DFT results

[r²SCAN+rVV10] HgSnSe in P3m1, (0001) surface, ending in half a plane of Hg over Se: work function = 5.37 eV
[DD-RSH-CAM] strontium titanium oxide (SrTiO₃) in P4mm, No. 99, point defect Hᵢ (remark: By its imaginary polar vibration the perfect crystal would distort at 0 K, and these numbers are for the undistorted form): charge-state transition level (+/0) referenced to the VBM = 4.32 eV, charge-state transition level (+/0) under the CBM = 0.00 eV